{"formula": "tetragonal MnFe₆Co", "sg": "P4/mmm, no. 123", "xc": "PBE", "cell volume per atom [A^3/atom]": 11.4}
{"formula": "monoclinic Co₂Ni₂GeSi₃", "sg": "Pm, no. 6", "case": "(100) plane strained biaxially by -4.5%", "xc": "GFN1-xTB (tight binding)", "cell volume per atom [A^3/atom]": 12.4}
{"formula": "tetragonal Cs₂LiBiBr₆", "sg": "P4/mmm, no. 123", "xc": "PBE", "cell volume per atom [A^3/atom]": 38.7}
{"formula": "tetragonal RbScTa₂O₆", "sg": "I4̄2m, no. 121", "xc": "PBEsol", "D(E) averaged from about 0.2 eV below to about 0.2 eV above EF [states/eV per atom]": 0.627}
{"formula": "trigonal VSnSe₄", "sg": "P3̄m1, no. 164", "xc": "LDA", "D(E) averaged from about 0.2 eV below to about 0.2 eV above EF [states/eV per atom]": 0.458, "electron spin polarization in an energy window around EF [%]": 63.16, "maximum spin magnetic moment on a single atom [Bohr magnetons]": 1.174}
{"formula": "trigonal ordered MoSe₁.₅Te₀.₅", "sg": "P3m1, no. 156", "case": "uniaxial [112̄0] strain of +2.4%", "xc": "PBE+D3(BJ)", "cell volume per atom [A^3/atom]": 21.1}
{"formula": "Sc4Te2Se", "sg": "R-3m", "xc": "PET-MAD-S 1.6 (machine-learned potential)", "remark": "without LO-TO splitting", "highest optical phonon frequency at Γ [cm⁻¹]": 238}
{"formula": "tetragonal CsLiPb₂Cl₆", "sg": "P4/mmm, no. 123", "case": "at 3 GPa", "xc": "PBE", "remark": "doubtful", "electron effective mass [m_0]": 0.31}